{"compound": "4H-carborundum", "system": "As dopant on a Si site next to a B dopant on a Si site", "method": "DFT-HSE06", "pair binding energy (> 0 is attractive) for Fermi energy at the valence band edge [eV]": 0.27, "pair binding energy (> 0 is attractive) for Fermi energy at mid-gap [eV]": 0.57, "pair binding energy (> 0 is attractive) for Fermi energy at the conduction band edge [eV]": 0.57, "pair binding energy (> 0 is attractive) for neutral pair from neutral constituents [eV]": 3.41}
{"compound": "Sr6Te3SeS2", "space_group": "C2/m", "system": "(010) surface, ending in Sr2TeS over Sr2TeSe, from the bulk band edges", "method": "r2SCAN+rVV10", "IP [eV]": 4.45}
{"compound": "Bi10Ca11(101) surface", "space_group": "I4/mmm", "system": "Ca-terminated, with 2 Bi beneath and, on the other side, terminated by 2 Ca, with 2 Bi beneath", "method": "r2SCAN+rVV10", "mean surface excess energy per unit area [J/m²]": 0.66, "isotropic part of the mean tensile surface stress [N/m]": 1.1}
{"compound": "AlN (aluminium nitride)", "system": "Be dopant on an Al site next to a C dopant on a N site", "method": "DFT-r2SCAN", "remark": "Be_Al–C_N(+4) may not be converged", "ε(4+/0) − Ev [eV]": 0.37}
{"compound": "AgBaSF", "space_group": "P4/nmm", "system": "F vacancy defect", "method": "r2SCAN with HSE06 band edges", "remark": "further charges may be stable", "ε(+/−) − Ev [eV]": 2.47, "Ec − ε(+/−) [eV]": 0.06}
{"compound": "AgHI2", "space_group": "Pccm", "method": "r2SCAN+rVV10", "energy per unit area required to peel a layer from the bulk [meV Å⁻²]": 10.8, "exfoliation energy [meV/atom]": 53, "exfoliation energy from a more stable stacking [meV Å⁻²]": 14.5, "depth of the monolayer valence band maximum below the vacuum level [eV]": 5.99}
{"compound": "V2S3 (vanadium sesquisulfide)", "space_group": "P2_1/m", "system": "(10-1) slab, S-terminated, with S and V beneath", "method": "DFT-r2SCAN", "m_loc of the uppermost V sites [Bohr magnetons]": 1.42}
{"compound": "Be2GeSiP4", "space_group": "I-4", "system": "neutral P vacancy defect, at the P-rich extreme", "method": "DFT-r2SCAN", "defect formation enthalpy ΔHf [eV]": 3.18}
{"compound": "cinnabar (HgS)", "space_group": "P3221", "system": "(11-20) surface, ending in S over 2 Hg, from the bulk band edges", "method": "DFT-HSE06", "IP [eV]": 6.65, "expt.": "HgS (phase not stated): ionisation energy 5.9 eV (photoelectric threshold)"}
{"compound": "Co6Ti2B(100) surface", "space_group": "Fm-3m", "system": "Co-terminated, with 2 Ti beneath", "method": "DFT-r2SCAN", "E_vac − EF [eV]": 4.80}
{"compound": "ordered ferroelectric hafnium zirconate", "space_group": "Pc", "system": "Ta hopping between interstitial positions, 5+ charge state", "method": "DFT-r2SCAN", "remark": "The r2SCAN search in the smaller supercell gave a path whose top lies 0.3 eV above this path's highest saddle in that same cell; r2SCAN's barrier changed by -0.65 eV from the smaller supercell to the larger, so it may not be converged in the cell's size", "migration energy along [1 0 -1] [eV]": 2.46, "upper-bound estimate of the (0 1 0) in-plane migration energy barrier [eV]": 2.60, "three-dimensional diffusion barrier (upper limit) [eV]": 3.11}
{"compound": "parkerite-type Bi2Ni3S2(111) surface", "system": "terminated by a half layer of Ni, with S beneath", "method": "DFT-r2SCAN", "E_vac − EF [eV]": 4.45}
{"compound": "HoSe2(111) surface", "space_group": "P4/nmm", "system": "Ho-terminated, with Se beneath", "method": "DFT-r2SCAN", "E_vac − EF [eV]": 4.73}
{"compound": "Mg2B24C", "space_group": "P-4n2", "system": "Al on C's site", "method": "r2SCAN with HSE06 band edges", "remark": "further charges may be stable", "number of unpaired electrons in the +3 charge state": 0.00, "number of unpaired electrons in the +1 charge state": 0.00, "number of unpaired electrons in the 0 charge state": 1, "number of unpaired electrons in the -1 charge state": 0.00}
{"compound": "Sc2Ge1.3Si0.7O7", "space_group": "C2/m", "system": "random substitutional alloy", "method": "DFT-r2SCAN", "mean Ge–O NN distance [Å]": 1.74, "mean Si–O NN distance [Å]": 1.63}
{"compound": "Mo2Ce2C3(001) surface", "space_group": "C2/m", "system": "C-terminated, with Ce beneath", "method": "DFT-r2SCAN", "E_vac − EF [eV]": 2.21}
{"compound": "α-quartz silicon dioxide", "system": "C dopant on an O site next to a Mg dopant on a Si site", "method": "PBE0", "remark": "the host may rearrange around Mg_Si(0)", "pair binding energy (> 0 is attractive) for C_O⁰ + Mg_Si⁰ ⇌ (C_O-Mg_Si)⁰ [eV]": 5.00}
{"compound": "GaCsSe3", "space_group": "P2_1/c", "system": "As dopant on a Se site, at (0.05, 0.68, 0.86), Wyckoff 4e, for the growth condition that minimizes the defect's E_f", "method": "r2SCAN+rVV10 with HSE06 band edges", "formation energy at the VBM for charge state +1 [eV]": 0.69, "formation energy at the VBM for charge state 0 [eV]": 1.43, "formation energy at the VBM for charge state -1 [eV]": 2.33}
{"compound": "scheelite lutetium orthoniobate", "system": "Cl dopant on an O site", "method": "r2SCAN with HSE06 band edges", "full width at half maximum of the emission band at 300 K for hole capture at charge 0 [eV]": 0.61}
{"compound": "SnCdCu2Se2S2", "space_group": "Fmm2", "system": "Sn vacancy defect", "method": "r2SCAN with HSE06 band edges", "number of unpaired electrons in the +2 charge state": 0.00, "number of unpaired electrons in the +1 charge state": 1, "number of unpaired electrons in the 0 charge state": 0.00, "number of unpaired electrons in the -2 charge state": 0.00}
{"compound": "Pt2CaBa3", "space_group": "C2/m", "method": "r2SCAN+rVV10", "calculated monolayer band gap [eV]": 0.00}
{"compound": "hafnon (hafnium orthosilicate)", "system": "Ti dopant on a Si site", "method": "DFT-HSE06", "zero-phonon line (ZPL) for hole capture at q = -1 [eV]": 5.45, "reorganization energy for hole capture by the q = -1 defect [eV]": 1.19, "mean energy of the phonons coupled to hole capture by a centre of charge -1 [meV]": 92, "HR factor S, lower limit (h⁺ capture, charge state -1)": 12.8, "classical activation barrier to radiationless hole capture at a centre of charge -1 [eV]": 3.83, "vertical emission energy for radiative hole capture by the -1 state [eV]": 4.26}
{"compound": "GexMg1−xSe (x = 0.75)", "space_group": "Immm", "system": "random substitutional alloy", "method": "r2SCAN+rVV10", "remark": "The cell didn't keep the structure that is given, since the atoms of one kind of site moved 0.13 Å together, so its values are those of a distorted form; The semilocal gap was 0.16 eV narrower at other k-points than at the end members' valleys, so the gap is too wide by about that", "average Ge–Se bond length [Å]": 2.83, "average Mg–Se bond length [Å]": 2.77}
{"compound": "TaMoN", "space_group": "P4/nmm", "system": "dilute Ga solute", "method": "DFT-r2SCAN", "remark": "it replaces Ta", "heat of solution ΔH_sol at the solubility limit [eV]": 1.83, "change in volume on solute incorporation [Å³ per solute atom]": 0.5}
{"compound": "InCuSeS(110) surface", "space_group": "I2_12_12_1", "system": "S-terminated, with CuIn beneath, from the bulk band edges", "method": "DFT-r2SCAN", "IP [eV]": 5.08}
{"compound": "austenitic GaMnNi2(100) surface", "system": "MnGa-terminated, with 2 Ni beneath", "method": "DFT-r2SCAN", "E_vac − EF [eV]": 4.10}
{"compound": "SrMg2NiF8", "space_group": "Cmmm", "system": "(110) surface, ending in half a plane of Mg over F, from the bulk band edges", "method": "DFT-HSE06", "conduction band minimum below the vacuum level [eV]": 1.92}
{"compound": "Ga5FeU(100) surface", "space_group": "P4/mmm", "system": "UFeGa2-terminated, with 3 Ga beneath", "method": "DFT-r2SCAN", "E_vac − EF [eV]": 3.94}
{"compound": "InCuSrS3", "space_group": "P2_1/m", "system": "H interstitial", "method": "DFT-HSE06", "ε(+/0) − Ev [eV]": 1.28, "donor ionization energy (+/0) [eV]": 0.39, "acceptor ionization energy (0/−) [eV]": 1.33, "Ec − ε(0/−) [eV]": 0.33}
{"compound": "NiRh4Al3", "space_group": "P4/mmm", "system": "(101) surface, ending in 2 Rh over 2 Al and, on the other side, ending in NiAl over 2 Rh", "method": "DFT-r2SCAN", "mean surface excess energy per unit area [J/m²]": 2.65, "isotropic part of the mean tensile surface stress [N/m]": 2.1}
{"compound": "AuCa2N(010) surface", "space_group": "Cmcm", "system": "Au-terminated, with Ca beneath", "method": "DFT-r2SCAN", "specific surface energy [J/m²]": 0.64}
{"compound": "cubic indium sesquioxide", "system": "C dopant on an O site next to a Si dopant on an In site", "method": "DFT-HSE06", "remark": "C_O–Si_In(+4) has rearranged away from the named sites", "net spin moment at charge +4 [Bohr magnetons]": 1}